Simulation summary

r2SCAN predicts that the (110) surface plane of tetragonal CdCa₃O₄ (space group P4/mmm) (7.1 Å thin film) (remark: doubtful: it includes the strain energy of another functional's geometry) has a surface energy of 0.76 J/m2.
MACE-MPA-0 (machine-learned potential) gives the (100) surface plane of monoclinic CoRh (space group C2/m) (12.5 Å thin film) a surface energy of 1.99 J/m2.